1. a-SiO<sub>2</sub> with an OH site density of 4.1 sites/nm², reaction O-H* + Ru(cymene)(chd) → O-Ru(cymene)(chd·H)* (Ru(cymene)(chd) = (1,3-cyclohexadiene)(p-cymene)ruthenium) at a full inhibitor layer of bis(dimethylamino)dimethylsilane (bound by SiMe2(NMe2)2 + H* → SiC4H12N* + C2H7N; 2.1 per nm²), 1.45 nm² cell, gas at 10 Pa: transition-state theory on HSE06-D3(BJ)//r2SCAN+rVV10 (remark: not checked against measurements; an unconfirmed saddle; one patch of a glass that a learned potential made; the slab has a lower form; with estimated vibrations) Arrhenius activation energy of the reaction from the adsorbed state (250 °C) 1.86 eV, log10 of the rate constant of the reaction from the adsorbed state in s⁻¹ (250 °C) -6.0, log10 of the reverse rate constant in s⁻¹ (250 °C) 11.6, log10 of the forward rate per site in s⁻¹, ignoring the reverse reaction (250 °C) -13.7
2. bare Ru(0001), reaction Ru(EtCp)2 → C14H17Ru* + H* (by C-H scission; Ru(EtCp)2 = bis(ethylcyclopentadienyl)ruthenium) at a full inhibitor layer of 1,2-ethanedithiol (bound by ethanedithiol → C2H5S2* + ½ H2; 3.2 per nm²), 1.57 nm² cell, gas at 10 Pa: transition-state theory on optB88-vdW//r2SCAN+rVV10 (remark: not checked against measurements; the inhibitors move aside, over an unknown barrier; with estimated vibrations) Arrhenius activation energy of the reaction from the adsorbed state (250 °C) 0.90 eV, log10 of the rate constant of the reaction from the adsorbed state in s⁻¹ (250 °C) 4.2, log10 of the reaction probability per collision (250 °C) -6.5
3. OH- and NH-terminated β-Si<sub>3</sub>N<sub>4</sub>(0001) (6.0 OH/nm², 6.0 NH/nm²), reaction Mo(CO)6 → Mo(CO)5* + CO, 1.50 nm² cell, gas at 10 Pa: transition-state theory on rev-vdW-DF2//r2SCAN+rVV10 (remark: this method missed its lab check on sticking probabilities; the slab has a lower form) Arrhenius activation energy of the reaction from the adsorbed state (250 °C) 1.49 eV, log10 of the rate constant of the reaction from the adsorbed state in s⁻¹ (250 °C) -1.1, log10 of the reverse rate constant in s⁻¹ (250 °C) 8.8, log10 of the reaction probability per collision (250 °C) -14.6
4. pristine TiN(100), reaction [C4H7O]* + RuCp2 → C5H5* + [C4H7O]Ru(C5H5)* (RuCp2 = bis(cyclopentadienyl)ruthenium) at a full inhibitor layer of butanal (bound by butanal → C4H7O* + ½ H2; 5.6 per nm²), less one molecule per cell,, 1.78 nm² cell, gas at 10 Pa: transition-state theory on optB88-vdW//r2SCAN+rVV10 (remark: not checked against measurements; from a constrained structure, not a true saddle; the constraint may raise the top; with estimated vibrations) Arrhenius activation energy of the reaction from the adsorbed state (250 °C) 3.37 eV, log10 of the rate constant of the reaction from the adsorbed state in s⁻¹ (250 °C) -19.7, log10 of the reverse rate constant in s⁻¹ (250 °C) -0.6, log10 of the forward rate per site in s⁻¹, ignoring the reverse reaction (250 °C) -25.6
5. a-Al<sub>2</sub>O<sub>3</sub> with an OH site density of 7.2 sites/nm², reaction Mo(CO)6 → Mo(CO)5* + CO at a full inhibitor layer of 1,2,4-triazole (bound by triazole + OH* → C2H2N3* + H2O; 2.7 per nm²), 1.11 nm² cell, gas at 10 Pa: transition-state theory on rev-vdW-DF2//r2SCAN+rVV10 (remark: not checked against measurements; one patch of a glass that a learned potential made; the slab has a lower form; with estimated vibrations) Arrhenius activation energy of the reaction from the adsorbed state (250 °C) 1.51 eV, log10 of the rate constant of the reaction from the adsorbed state in s⁻¹ (250 °C) -2.6, log10 of the reverse rate constant in s⁻¹ (250 °C) 8.9, log10 of the reaction probability per collision (250 °C) -14.0
6. clean (110) surface of tungsten, reaction MoCp2H2 → MoH(C5H5)2* + H* (MoCp2H2 = bis(cyclopentadienyl)dihydridomolybdenum) at a full inhibitor layer of butanethiol (bound by BuSH → C4H9* + S* + ½ H2; 2.7 per nm²), less one molecule per cell,, 1.48 nm² cell, gas at 10 Pa: transition-state theory on optB88-vdW//r2SCAN+rVV10 (remark: not checked against measurements; its electronic state is in doubt; the inhibitors move aside, over an unknown barrier; with estimated vibrations) Arrhenius activation energy of the reaction from the adsorbed state (250 °C) 0.60 eV, log10 of the rate constant of the reaction from the adsorbed state in s⁻¹ (250 °C) 7.3, log10 of the reverse rate constant in s⁻¹ (250 °C) 4.5, log10 of the reaction probability per collision (250 °C) 0.0